Computed values

Crystal	Symmetry	Case	Functional	Remark	Result
monoclinic HfO<sub>2</sub>	P2<sub>1</sub>/c	vanadium substituting for Hf, spin-polarized, total moment 1 μB at charge state 0 and 2 μB at charge state -1	HISS	such values missed their lab check	emission width at 0 K (electron capture at charge 0) 0.64 eV
4H-SiC	-	C self-interstitial (C<sub>i</sub>), spin-polarized, total moment 0 μB at charge state +2 and 1 μB at charge state +1	DD-r2SCAN	such values missed their lab check	emission width at 0 K (electron capture at charge +2) 0.42 eV
β-Si<sub>3</sub>N<sub>4</sub>	-	vanadium substituting for Si, spin-polarized, total moment 2 μB at charge state -1 and 3 μB at charge state -2	HSE06 hybrid DFT	such values missed their lab check	emission width at 0 K (hole capture at charge -2) 0.58 eV
diamond cubic Si	Fd-3m	As on Si's site next to interstitial C, net spin 1 μB at charge 0 and 0 μB at charge -1	HSE06 hybrid DFT	it has rearranged away from the named sites; such values missed their lab check	emission width at 0 K (electron capture at charge 0) 0.13 eV; emission width at 0 K (hole capture at charge -1) 0.13 eV